Computed values

Task: estimate the DFT (PBEsol) result for RbO<sub>3</sub>Cl (P2<sub>1</sub>/m) (on the lattice of KO3Cl) (remark: without LO-TO splitting).
Answer: top optical phonon 945 cm-1

Q: What does PET-OMat-S (machine-learned potential) give for Fe<sub>2</sub>Pt<sub>3</sub>Co<sub>3</sub> (P4mm) (remark: without LO-TO splitting)?
A: The top optical phonon is 241 cm-1.